Computed values

We ran rev-vdW-DF2//r²SCAN+rVV10 on the reaction Hf* + 2 BF3(g) → [2 B in Hf's place, with 2 F adsorbed]* + HfF4(g) at a top Hf atom (originally bonded to 6 O) on HfO<sub>2</sub>(-111) (monoclinic phase, bare surface) (1.31 nm² surface cell) (remark: not checked against measurements) and found that its conversion reaction energy is -1.91 eV.